Formula; Space group; System; Method; Nearest-neighbour distance d_NN of Pt (neighbour: Se), charge +1 [Å]; Pt dopant offset from the lattice site at q = +1 [Å]; Nearest-neighbour distance d_NN of Pt (neighbour: Se), charge 0 [Å]; Pt dopant offset from the lattice site at q = 0 [Å]; Nearest-neighbour distance d_NN of Pt (neighbour: Se), charge -1 [Å]; Pt dopant offset from the lattice site at q = -1 [Å]
2H-MoSe2; P63/mmc; Pt on Mo's site; DD-RSH-CAM; 2.42; 0.57; 2.42; 0.63; 2.42; 0.67